DFT results

HSE06 hybrid DFT gives the bismuth-nitrogen pair (Bi(Si)–N(i)) in c-Si (charge +1, spin 1/2, about Cs symmetry, nucleus: Si with 4 Si at 2.34 to 2.36 Å, 5.73 Å from the atom with the most spin, mean of 2 alike) (remark: sensitive to the k-mesh) an integrated spin magnetization in the atom's Voronoi volume of 0.010 electrons, a site-projected net spin of s character (PAW sphere) of 0.001 electrons and a p-orbital spin population in the atom's PAW sphere of 0.003 electrons.
r²SCAN on HSE06 geometries predicts that the phosphorus-vacancy pair (P(Si)–V(Si)) in ZrSiO4 (I41/amd, #141) (charge 0, spin 1/2, about Cs symmetry, nucleus: Si with 4 O at 1.62 to 1.64 Å, 4.32 Å from the atom with the most spin, mean of 2 alike) has an integrated spin magnetization in the atom's Voronoi volume of 0.000 electrons.
HSE06 hybrid DFT gives the fluorine-lanthanum pair (F(O)–La(Hf)) in monoclinic HfO2 (charge +1, spin 1/2, on the O site with 3 Hf at a mean 2.08 Å, about C1 symmetry, nucleus: F with 2 Hf at 2.08 to 2.23 Å and 1 La at 2.32 Å, part of the defect, 3.11 Å from the atom with the most spin) an integrated spin magnetization in the atom's Voronoi volume of 0.000 electrons.
HSE06 hybrid DFT predicts that a silver atom occupying a silicon lattice site in 4H-SiC (4H polytype, charge +1, spin 1, on the hexagonal site of Si, about C1 symmetry, nucleus: Si with 4 C at 1.85 to 1.89 Å, 1.85 Å from the atom with the most spin) has an integrated spin magnetization in the atom's Voronoi volume of 0.011 electrons, a site-projected net spin of s character (PAW sphere) of -0.002 electrons, a p-orbital spin population in the atom's PAW sphere of -0.005 electrons and an integrated d spin density inside the atomic PAW sphere of 0.010 electrons.
HSE06 hybrid DFT predicts that the nitrogen-vacancy pair (N(Ge)–V(Ge)) in diamond-cubic Ge (at the measured lattice, charge 0, spin 1/2, about Cs symmetry, nucleus: Ge with 3 Ge at 2.45 to 2.47 Å, with the most spin) (remark: probably depends on the cell's size; sensitive to the k-mesh) has an integrated spin magnetization in the atom's Voronoi volume of 0.357 electrons, a site-projected net spin of s character (PAW sphere) of 0.049 electrons, a p-orbital spin population in the atom's PAW sphere of 0.158 electrons and an integrated d spin density inside the atomic PAW sphere of -0.001 electrons.
r²SCAN on HSE06 geometries gives the tungsten-fluorine pair (W(In)–F(i)) in ZnGaInO4 (P2/m, #10) (Ga and Zn ordered in rows, charge +1, spin 1/2, on the In site with 6 O at a mean 2.19 Å, about Cs symmetry, nucleus: In with 6 O at 2.12 to 2.32 Å, 3.32 Å from the atom with the most spin, mean of 2 alike) (remark: sensitive to the k-mesh) an integrated spin magnetization in the atom's Voronoi volume of 0.001 electrons.
DD-PBE0 on HSE06 geometries gives the aluminum-silicon pair (Al(Y)–Si(Y)) in bixbyite Y2O3 (charge 0, spin 1/2, on the Y site with 6 O at a mean 2.28 Å and the Y site with 6 O at a mean 2.28 Å, about C1 symmetry, nucleus: Si with 4 O at 1.66 to 1.69 Å, part of the defect, 3.81 Å from the atom with the most spin) (remark: this charge is never the stable one) an integrated spin magnetization in the atom's Voronoi volume of 0.005 electrons.
r²SCAN on HSE06 geometries predicts that a mercury atom occupying a silicon lattice site in zinc-blende Si0.5Ge0.5 (F-43m, #216) (an ordered alloy, charge 0, spin 1, about C3v symmetry, nucleus: Si with 4 Ge at 2.36 to 2.41 Å, 2.36 Å from the atom with the most spin, mean of 3 alike) (remark: the ground state is unsure) has an integrated spin magnetization in the atom's Voronoi volume of 0.009 electrons.
r²SCAN on HSE06 geometries gives the zirconium-zirconium pair (Zr(Al)–Zr(Al)) in alpha-Al2O3 (charge +1, spin 1/2, about D3 symmetry, nucleus: Zr with 6 O at 2.02 to 2.16 Å, part of the defect and with the most spin, mean of 2 alike) an integrated spin magnetization in the atom's Voronoi volume of 0.348 electrons.
r²SCAN on HSE06 geometries gives the aluminum-yttrium pair (Al(Zr)–Y(Zr)) in ordered Hf0.5Zr0.5O2 (Pc, #7) (polar orthorhombic phase, Hf and Zr in alternate (001) planes, charge -1, spin 1/2, about C1 symmetry, nucleus: Hf with 7 O at 2.03 to 2.30 Å, 2.3 Å from the atom with the most spin) (remark: this charge is never the stable one) an integrated spin magnetization in the atom's Voronoi volume of -0.007 electrons.
r²SCAN on HSE06 geometries gives Au on Ga's site in zinc-blende GaAs (F-43m) (charge 0, spin 1, about C3v symmetry, nucleus: As with 3 Ga at 2.43 to 2.46 Å and 1 Au at 2.53 Å, 2.53 Å from the atom with the most spin, mean of 3 alike) (remark: the ground state is unsure; sensitive to the k-mesh) an integrated spin magnetization in the atom's Voronoi volume of 0.242 electrons.
HSE06 hybrid DFT gives the aluminum-yttrium pair (Al(Ge)–Y(Ge)) in quartz-type GeO2 (charge -1, spin 1/2, about C1 symmetry, nucleus: Y with 4 O at 2.07 to 2.22 Å, part of the defect, 2.22 Å from the atom with the most spin) an integrated spin magnetization in the atom's Voronoi volume of -0.002 electrons, a site-projected net spin of s character (PAW sphere) of -0.002 electrons, a p-orbital spin population in the atom's PAW sphere of 0.001 electrons, an integrated d spin density inside the atomic PAW sphere of -0.007 electrons and a f-projected spin magnetization within the atom's PAW sphere of 0.001 electrons.
DD-PBE0 on HSE06 geometries predicts that a manganese atom occupying a lanthanum lattice site in hexagonal La2O3 (charge 0, spin 2, about C1 symmetry, nucleus: Mn with 4 O at 1.89 to 1.93 Å, part of the defect and with the most spin) has an integrated spin magnetization in the atom's Voronoi volume of 3.811 electrons.
DD-PBE0 on HSE06 geometries gives the oxygen-silicon pair (O(P)–Si(Ga)) in zinc-blende GaP (charge +1, spin 1/2, about Cs symmetry, nucleus: Ga with 4 P at 2.36 to 2.39 Å, 3.82 Å from the atom with the most spin, mean of 2 alike) (remark: this charge is never the stable one) an integrated spin magnetization in the atom's Voronoi volume of 0.010 electrons.
PBEsol on HSE06 geometries predicts that Mn on Si's site in Si2N2O (Cmc21) (charge +1, spin 1, about C1 symmetry, nucleus: Si with 1 O at 1.61 Å and 3 N at 1.71 to 1.76 Å, 3.12 Å from the atom with the most spin) has an integrated spin magnetization in the atom's Voronoi volume of 0.012 electrons.
PBEsol on HSE06 geometries predicts that Pb on Mg's site in MgO (Fm-3m) (charge +1, spin 1/2, about Oh symmetry, nucleus: Pb with 6 O at 2.24 Å, part of the defect and with the most spin) has an integrated spin magnetization in the atom's Voronoi volume of 0.262 electrons.